{"formula": "V3PaO6", "sg": "R3", "xc": "HSE", "computed direct gap Eg^dir [eV]": 1.21}
{"formula": "MnBa2F6", "sg": "P-3m1", "case": "(01-11) slab", "xc": "r2SCAN+U", "valence band maximum below the vacuum level [eV]": 5.32}
{"formula": "Nb4FeMnO12", "sg": "P2_12_12", "xc": "r2SCAN+U", "site magnetic moment (max.) [μ_B]": 4.19, "saturation magnetic polarisation Js [T]": 0.00, "energy of the lowest non-ferromagnetic order relative to the ferromagnetic state [meV per magnetic atom]": -1}
{"formula": "Rb3BP2", "sg": "C2/c", "xc": "HSE", "computed direct gap Eg^dir [eV]": 2.57}
{"formula": "Cu2CoO4", "sg": "Fd-3m", "xc": "r2SCAN+U", "modulus of elasticity in shear [GPa]": 65, "modulus of elasticity [GPa]": 175}
{"formula": "Mn4N3", "sg": "I4/mmm", "xc": "r²SCAN", "site magnetic moment (max.) [μ_B]": 3.33, "saturation magnetic polarisation Js [T]": 0.13, "modulus of the electron spin polarization P(EF) [%]": 47, "energy of the lowest non-ferromagnetic order relative to the ferromagnetic state [meV per magnetic atom]": -198}
{"formula": "Al2CaSe2S2", "sg": "Cccm", "case": "gap: HSE06, wavelength: 589, thickness: 500", "xc": "an independent-particle absorption spectrum (r2SCAN, shifted to HSE06's gap)", "computed energy of the absorption threshold above the fundamental gap [eV]": 0.38, "refractive index at 589 nm": 2.31, "Δn(589 nm)": 0.134}
{"formula": "NiMnAs", "sg": "Pnma", "case": "(111) slab", "xc": "r²SCAN", "work function [eV]": 4.49}
{"formula": "Os4TaHf5", "sg": "P4/mmm", "xc": "r²SCAN", "E_form [eV per atom]": -0.59}
{"formula": "PbK2F4", "sg": "P2_1/c", "xc": "G0W0 for the filled bands (from r2SCAN, with r2SCAN's spin-orbit coupling)", "computed fundamental band gap from G₀W₀ [eV]": 7.24, "upper valence bandwidth (G₀W₀) [eV]": 1.06, "computed G₀W₀ quasiparticle gap less the width of the topmost group of valence bands [eV]": 6.18, "E_VBM − E_core for the outermost core band (G0W0) [eV]": 12.46, "width of the state-free energy window above the outer core band [eV]": 5.98, "computed Eg − (E_VBM − E_outer-core) in G0W0 [eV]": -5.23}
{"formula": "PbCaTe2", "sg": "P4/mmm", "case": "(110) slab", "xc": "r2SCAN+rVV10", "valence band maximum below the vacuum level [eV]": 4.64}
{"formula": "BaFeTeO6", "sg": "P312", "case": "start: r²SCAN+U", "xc": "G0W0 from r2SCAN+U", "QP energy gap Eg (G0W0, r2SCAN+U starting point) [eV]": 1.61, "G0W0/r2SCAN+U lowest spin-allowed direct bandgap [eV]": 1.73, "conduction-band-edge exchange splitting Δex (G₀W₀/r²SCAN+U) [eV]": 1.12, "spin splitting ΔE_VBM (G₀W₀/r²SCAN+U) [eV]": 1.08}
{"formula": "MnNi3Ge2", "sg": "P63/mmc", "xc": "r²SCAN", "modulus of elasticity in shear [GPa]": 57, "modulus of elasticity [GPa]": 151}
{"formula": "CrMn2SbO6", "sg": "P2_1/c", "xc": "r2SCAN+U", "bulk modulus B [GPa]": 194}
{"formula": "Na2Ni3P2O10H2", "sg": "C2/m", "xc": "r2SCAN+DMFT at 600 K", "magnetic-ion share of the DMFT DOS at the gap edge where that share is smaller (0 if gapless or if a wide band sets the gap) [%]": 52}
{"formula": "Pb4Pd15Sc", "sg": "P4/mmm", "xc": "r²SCAN", "net magnetization [Bohr magnetons per atom]": 0.00}